DFT results

Within HSE06 on r²SCAN geometries, an O atom (bonded to 1 Ga and 2 Zn; 3.68 Å from the defect) at an O vacancy (charge 0; the missing O was bonded to 2 In and 2 Zn; nearest metals In at 1.8 Å, In at 2.2 Å, Zn at 2.5 Å and Zn at 2.6 Å) in low-density a-InGaZnO<sub>4</sub> (ρ = 5.24 g/cm³) (remark: such values missed their lab check; a learned potential made the glass) is found to have an oxygen-17 quadrupolar coupling C_Q of 5.27 MHz.